{"formula": "α-cristobalite SiO2(101) with single silanols (one OH per surface Si) at 4.9 per nm²", "case": "reaction O-Hf(OMe)3* + H2O + H2O → O-Hf(OH)(OMe)2* + MeOH + H2O (co-reactant's ligand exchange; following O-H* + Hf(OMe)4 → O-Hf(OMe)3* + MeOH; the grafted Hf is bonded to one O and one OH of the surface), periodic surface cell, 1.63 nm²", "xc": "rev-vdW-DF2//r²SCAN+rVV10", "remark": "r2SCAN+rVV10 missed its lab check on barriers; a lower path may exist", "forward reaction barrier from the adsorbed state [eV]": 0.50, "transition-state energy relative to the separated reactants [eV]": -1.19, "reverse activation barrier measured from the adsorbed final state [eV]": 0.18, "overall activation energy, largest rise from any state to a later one, with desorption included [eV]": 1.72}
{"formula": "Si(100)-(2×1), with one H on each dimer atom", "case": "etch step (*O)(*Si)(*SiH)SiF + HF(g) + H2O(g) → (*O)(*Si)SiF2 + *SiH2 + H2O(g) (HF breaking the Si-Si dimer bond, with H2O as the proton's relay; O inserted in one of its back bonds), 1.18 nm² cell", "xc": "RPBE//r²SCAN+rVV10", "remark": "r2SCAN+rVV10 missed its lab check on barriers", "intrinsic barrier from the adsorbed state [eV]": 1.24, "transition-state energy relative to the separated reactants [eV]": 0.96, "reverse reaction barrier with the products still adsorbed [eV]": 2.21}